Calculated properties

At the DFT (r2SCAN) level, InGaZnO$_4$ (R3m) doped with fluorine to 4.9×10²⁰ atoms/cm³ (1% of the oxygen sites) (Ga and Zn in different layers, q = 0 dopant with periodic images, nearest neighbors 1 Ga and 3 Zn, r2SCAN lattice of the undoped host, site point group 3m, no SOC) (remark: the same calculation in HSE06 missed its lab check; another form is close in energy, and other methods may prefer it) shows an electron optical mass parallel to c for the rigid-band host at equal carrier concentration of 0.355 m_0 and a free-carrier optical mass for light polarized perpendicular to c (rigid-band host, equal electron concentration) of 0.354 m_0.

According to TASK on r2SCAN+rVV10 geometries, 2H-MoS2 (P63/mmc) with Ta on 3.12% of the Mo sites (5.8×10²⁰ cm⁻³) (bulk layered crystal, periodic array of neutral dopants, at the undoped r2SCAN+rVV10 lattice, no spin-orbit coupling) (remark: the same calculation in HSE06 missed its lab check) has an optical mass for E ∥ c in the rigid-band model of the undoped crystal at matched hole density of 1.05 m_0 and an optical mass m*$_{opt}$ normal to c (undoped host, rigid bands, same hole concentration) of 0.727 m_0.

At the LAK on r2SCAN geometries level, Zn2SnO4 (P4122) with Sb on 12.5% of the Sn sites (1.5×10²¹ cm⁻³) (periodic array of neutral dopants, at the undoped r2SCAN lattice, no spin-orbit coupling) (remark: the same calculation in HSE06 missed its lab check) shows an electron optical mass parallel to c for the rigid-band host at equal carrier concentration of 0.460 m_0 and a free-carrier optical mass for light polarized perpendicular to c (rigid-band host, equal electron concentration) of 0.470 m_0.

According to LAK on r2SCAN geometries, Zn-substituted InAlP$_2$ (P-4m2, 3.12% of In atoms replaced, dopant density 3.4×10²⁰ cm⁻³) (ordered alloy phase, periodic dopants in the neutral charge state, undoped r2SCAN lattice vectors, spin-orbit effects omitted) (remark: the same calculation in HSE06 missed its lab check) has an optical mass for E ∥ c in the rigid-band model of the undoped crystal at matched hole density of 0.749 m_0 and an optical mass m*$_{opt}$ normal to c (undoped host, rigid bands, same hole concentration) of 0.591 m_0.

At the HSE06 on r2SCAN geometries level, Be-substituted GaAlAs$_2$ (P-4m2, 6.25% of Al atoms replaced, dopant density 6.8×10²⁰ cm⁻³) (ordered alloy phase, periodic dopants in the neutral charge state, undoped r2SCAN lattice vectors, spin-orbit effects omitted) (remark: this method missed its lab check) shows an optical mass for E ∥ c in the rigid-band model of the undoped crystal at matched hole density of 0.467 m_0 and an optical mass m*$_{opt}$ normal to c (undoped host, rigid bands, same hole concentration) of 0.471 m_0.

According to TASK on r2SCAN geometries, Si-doped Zn$_2$SnO$_4$ (P$_{4122}$), 6.25% Si_Zn, 1.5×10²¹ cm⁻³ (neutral dopant in a periodic supercell, site coordinated by 4 O, undoped r2SCAN lattice parameters, site symmetry 2, without SOC) (remark: the same calculation in HSE06 missed its lab check; another form is close in energy, and other methods may prefer it) has an electron optical mass parallel to c for the rigid-band host at equal carrier concentration of 0.599 m_0 and a free-carrier optical mass for light polarized perpendicular to c (rigid-band host, equal electron concentration) of 0.630 m_0.

According to TASK on r2SCAN geometries, hexagonal wurtzite-phase CdSe, space group P6₃mc (No. 186), with In on 6.25% of the Cd sites (1.1×10^21 cm^-3) (periodically arranged neutral impurities, cell dimensions from r2SCAN+rVV10 for the undoped crystal, no spin-orbit interaction) (remark: the same calculation in HSE06 missed its lab check) has an electron optical mass parallel to c for the rigid-band host at equal carrier concentration of 0.441 m_0 and a free-carrier optical mass for light polarized perpendicular to c (rigid-band host, equal electron concentration) of 0.492 m_0.

According to HSE06 on r2SCAN geometries, α-Ga2O3 (R-3c) with Si on 3.12% of the Ga sites (1.3×10²¹ cm⁻³) (periodic array of neutral dopants, at the undoped r2SCAN lattice, no spin-orbit coupling) (remark: this method missed its lab check) has an electron optical mass parallel to c for the rigid-band host at equal carrier concentration of 0.439 m_0 and a free-carrier optical mass for light polarized perpendicular to c (rigid-band host, equal electron concentration) of 0.414 m_0.

At the DFT (r2SCAN) level, Si3Ge (P-4m2) with Te on 0.521% of the Si sites (1.9×10²⁰ cm⁻³) (ordered alloy, periodic array of neutral dopants, site beside 2 Si and 2 Ge, at the undoped r2SCAN lattice, site symmetry mm2, no spin-orbit coupling) (remark: the same calculation in HSE06 missed its lab check; another form is close in energy, and other methods may prefer it) shows an electron optical mass parallel to c for the rigid-band host at equal carrier concentration of 0.362 m_0 and a free-carrier optical mass for light polarized perpendicular to c (rigid-band host, equal electron concentration) of 0.479 m_0.

According to LAK on r2SCAN geometries, I_S-doped wurtzite CdS (P63mc, 1.39% of S sites, 2.8×10²⁰ cm⁻³) (periodically arranged neutral impurities, cell dimensions from r2SCAN+rVV10 for the undoped crystal, no spin-orbit interaction) (remark: the same calculation in HSE06 missed its lab check) has an electron optical mass parallel to c for the rigid-band host at equal carrier concentration of 0.300 m_0 and a free-carrier optical mass for light polarized perpendicular to c (rigid-band host, equal electron concentration) of 0.325 m_0.

According to TASK on r2SCAN geometries, 4H-SiC (space group P6₃mc) with 0.781% of the C atoms replaced by Sb (3.8×10²⁰ cm⁻³) (periodic supercell, dopant charge state q = 0, h site next to 4 Si, undoped r2SCAN cell parameters, site point group 3m, SOC not included) (remark: the same calculation in HSE06 missed its lab check; another form is close in energy, and other methods may prefer it) has an electron optical mass parallel to c for the rigid-band host at equal carrier concentration of 0.404 m_0 and a free-carrier optical mass for light polarized perpendicular to c (rigid-band host, equal electron concentration) of 0.384 m_0.

At the LAK on r2SCAN geometries level, Zn$_2$SnO$_4$ (P$_{4122}$) with a 3.12% Ti fraction on the Zn sublattice (7.7×10²⁰ cm⁻³) (ordered array of neutral impurities, 6 nearest-neighbor O, pure host's r2SCAN lattice, spin-orbit coupling neglected) (remark: the same calculation in HSE06 missed its lab check) shows an electron optical mass parallel to c for the rigid-band host at equal carrier concentration of 0.403 m_0 and a free-carrier optical mass for light polarized perpendicular to c (rigid-band host, equal electron concentration) of 0.398 m_0.

At the TASK on r2SCAN geometries level, Cd-substituted InAlP$_2$ (P-4m2, 3.12% of In atoms replaced, dopant density 3.4×10²⁰ cm⁻³) (ordered alloy phase, periodic dopants in the neutral charge state, undoped r2SCAN lattice vectors, spin-orbit effects omitted) (remark: the same calculation in HSE06 missed its lab check) shows an optical mass for E ∥ c in the rigid-band model of the undoped crystal at matched hole density of 0.680 m_0 and an optical mass m*$_{opt}$ normal to c (undoped host, rigid bands, same hole concentration) of 0.540 m_0.

At the LAK on r2SCAN+rVV10 geometries level, I-substituted 2H-MoTe$_2$ (P63/mmc, 2.08% of Te replaced, N_I = 5.4×10²⁰ cm⁻³) (layered bulk crystal, periodic neutral dopants, pristine r2SCAN+rVV10 cell, no SOC) (remark: the same calculation in HSE06 missed its lab check) shows an electron optical mass parallel to c for the rigid-band host at equal carrier concentration of 0.589 m_0 and a free-carrier optical mass for light polarized perpendicular to c (rigid-band host, equal electron concentration) of 0.611 m_0.

At the TASK on r2SCAN+rVV10 geometries level, γ-InSe (R3m) doped with P on 2% of the Se sites (3.4×10²⁰ cm⁻³) (no SOC, bulk layered, periodic neutral dopants at the undoped r2SCAN+rVV10 lattice constants, 3m site beside 3 In, lower half of the layer in z) (remark: the same calculation in HSE06 missed its lab check; another form is close in energy, and other methods may prefer it) shows an optical mass for E ∥ c in the rigid-band model of the undoped crystal at matched hole density of 0.238 m_0 and an optical mass m*$_{opt}$ normal to c (undoped host, rigid bands, same hole concentration) of 1.33 m_0.

According to TASK on r2SCAN geometries, InGaZnO$_4$ (R3m) doped with iodine to 7.7×10²⁰ atoms/cm³ (1.56% of the oxygen sites) (Ga and Zn on distinct layers, neutral supercell dopants, site coordinated by 1 Ga + 3 Zn, host r2SCAN lattice constants, SOC neglected) (remark: the same calculation in HSE06 missed its lab check) has an electron optical mass parallel to c for the rigid-band host at equal carrier concentration of 0.414 m_0 and a free-carrier optical mass for light polarized perpendicular to c (rigid-band host, equal electron concentration) of 0.396 m_0.

At the LAK on r2SCAN geometries level, Be-substituted Si$_3$Ge (P-4m2, 2.08% of Si atoms replaced, dopant density 7.5×10²⁰ cm⁻³) (ordered (non-random) alloy, ordered array of neutral dopants, site adjacent to 2 Si and 2 Ge atoms, undoped-host r2SCAN cell, site point group C2v, SOC off) (remark: the same calculation in HSE06 missed its lab check; another form is close in energy, and other methods may prefer it) shows an optical mass for E ∥ c in the rigid-band model of the undoped crystal at matched hole density of 0.390 m_0 and an optical mass m*$_{opt}$ normal to c (undoped host, rigid bands, same hole concentration) of 0.388 m_0.

According to TASK on r2SCAN geometries, Ga-doped Zn$_2$SnO$_4$ (P$_{4122}$), 6.25% Ga_Zn, 1.5×10²¹ cm⁻³ (neutral dopant in a periodic supercell, site coordinated by 6 O, undoped r2SCAN lattice parameters, site symmetry 2, without SOC) (remark: the same calculation in HSE06 missed its lab check; another form is close in energy, and other methods may prefer it) has an electron optical mass parallel to c for the rigid-band host at equal carrier concentration of 0.482 m_0 and a free-carrier optical mass for light polarized perpendicular to c (rigid-band host, equal electron concentration) of 0.489 m_0.

According to LAK on r2SCAN geometries, W-doped anatase TiO$_2$ (I41/amd) with 3.12% of the Ti sites substituted (9.1×10²⁰ cm⁻³) (neutral dopants in a periodic supercell, undoped r2SCAN lattice parameters, without SOC) (remark: the same calculation in HSE06 missed its lab check) has an electron optical mass parallel to c for the rigid-band host at equal carrier concentration of 13.5 m_0 and a free-carrier optical mass for light polarized perpendicular to c (rigid-band host, equal electron concentration) of 0.782 m_0.

According to DFT (r2SCAN), Zn2SnO4 (P4122) with Cl on 3.12% of the O sites (1.5×10²¹ cm⁻³) (periodic array of neutral dopants, site beside 3 Zn and 1 Sn, at the undoped r2SCAN lattice, site symmetry 1, no spin-orbit coupling) (remark: the same calculation in HSE06 missed its lab check) has an electron optical mass parallel to c for the rigid-band host at equal carrier concentration of 0.465 m_0 and a free-carrier optical mass for light polarized perpendicular to c (rigid-band host, equal electron concentration) of 0.474 m_0.